First-principles data

| compound | symmetry | functional | κ_lat along the a axis at 300 K from the phonon Boltzmann equation in r2SCAN [W/m-K] | r2SCAN lattice thermal conductivity κL in the b direction at 300 K from the phonon Boltzmann equation [W/m-K] | lattice contribution to the c-axis thermal conductivity at 300 K from Boltzmann transport theory at the r2SCAN level [W/m-K] | MFP below which phonons contribute 50% of κ_lat at 300 K (r²SCAN, BTE) [nm] | direction-averaged phonon thermal conductivity of the isotopically pure crystal at 300 K from the Boltzmann transport equation with r2SCAN [W/m-K] | r2SCAN BTE 4ph share of heat-carrying phonon scattering at T = 300 K [%] |
|---|---|---|---|---|---|---|---|---|
| In2SbP | I-42d | r²SCAN | 14.04 | 14.04 | 13.51 | 401.0 | 13.92 | 14.8 |